- amorphous phase of In-Ga-Zn-O with 4:1:1 cation stoichiometry, In atom (bonded to 5 O; to 6 O without the defect; 2.67 Å from the defect) at an O vacancy (charge +2; the missing O was bonded to 3 In and 1 Ga; nearest metals In at 2.2 Å, Ga at 2.2 Å, In at 2.4 Å, In at 2.7 Å and Zn at 3.0 Å): DFT-r2SCAN (remark: such values missed their lab check, which had only other elements; a learned potential made the glass; includes a lasting rearrangement of the glass) indium-115 quadrupolar coupling C_Q -217 MHz, electric field gradient asymmetry parameter 0.30
- a-InZnO (In:Zn = 1:3), In atom (bonded to 6 O; 3.95 Å from the defect) at an O vacancy holding two H (charge +2; as one H on metal and a hydroxyl; the missing O was bonded to 1 In and 3 Zn; nearest metals Zn at 2.0 Å, Zn at 2.3 Å, Zn at 2.4 Å, In at 2.4 Å and Zn at 3.2 Å): LAK on r2SCAN geometries (remark: such values missed their lab check, which had only other elements; a learned potential made the glass) indium-115 quadrupolar coupling C_Q -125 MHz
- amorphous In-Ga oxide (In:Ga = 3:1), In atom (with a share of the trapped electrons; neighbours O at 2.12, 2.12, 2.20 and 2.30 Å; nearest metal In at 2.84 Å; 4.92 Å from the defect) at interstitial H (charge -1; as a hydroxyl; nearest metals In at 2.6 Å, In at 2.7 Å, In at 2.8 Å, In at 2.9 Å and In at 3.1 Å): DFT-r2SCAN (remark: such values missed their lab check, which had only other elements; a learned potential made the glass; it may ionize in a larger cell; metals trap two of the electrons, and in HSE06 such forms are almost never as stable as charge +1) indium-115 quadrupolar coupling C_Q -189 MHz, electric field gradient asymmetry parameter 0.16
- amorphous phase of In-Ga-Zn-O with 5:1:3 cation stoichiometry, In atom (bonded to 5 O; 2.56 Å from the defect) at interstitial H (charge +1; as a hydroxyl; nearest metals In at 2.5 Å, In at 2.6 Å, In at 2.7 Å, In at 2.7 Å and In at 3.0 Å): DFT-r2SCAN (remark: such values missed their lab check, which had only other elements; a learned potential made the glass) indium-115 quadrupolar coupling C_Q -359 MHz, electric field gradient asymmetry parameter 0.23
- amorphous InGaZnO4 cooled from the melt at 3 K/ps, In atom (bonded to 5 O at 2.03 to 2.27 Å), no defects, quench #5: LAK on r2SCAN geometries (remark: such values missed their lab check, which had only other elements; a learned potential made the glass) indium-115 quadrupolar coupling C_Q 153 MHz
- amorphous phase of In-Ga-Zn-O with 2:1:2 cation stoichiometry, In atom (bonded to 6 O; to 5 O without the defect; 3.87 Å from the defect) at interstitial H (charge -1; as H on metal; nearest metals In at 1.9 Å, In at 2.0 Å, Zn at 3.1 Å, Zn at 3.2 Å and In at 3.3 Å): LAK on r2SCAN geometries (remark: such values missed their lab check, which had only other elements; a learned potential made the glass; the structure isn't a minimum in HSE06; usually not the lowest form at this charge) indium-115 quadrupolar coupling C_Q -207 MHz
- amorphous In-Ga-Zn oxide (In:Ga:Zn = 3:1:2), In atom (bonded to 6 O; 3.81 Å from the defect) at an O vacancy holding one H (charge +1; as H on metal; the missing O was bonded to 2 In, 1 Ga and 1 Zn; nearest metals In at 2.0 Å, In at 2.2 Å, Ga at 2.3 Å, Zn at 2.9 Å and Ga at 3.3 Å): HSE06 on r2SCAN geometries (remark: such values missed their lab check, which had only other elements; a learned potential made the glass) indium-115 quadrupolar coupling C_Q 416 MHz
- In2O3 (amorphous), In atom (bonded to 6 O; 3.75 Å from the defect) at interstitial H (charge +1; as a hydroxyl; nearest metals In at 2.6 Å, In at 2.6 Å, In at 2.7 Å, In at 3.1 Å and In at 3.3 Å): HSE06 on r2SCAN geometries (remark: such values missed their lab check, which had only other elements; a learned potential made the glass) indium-115 quadrupolar coupling C_Q -249 MHz